r²SCAN predicts that the (101) surface plane of oP10-iron tetraboride has a surface energy of 1.81 J/m2.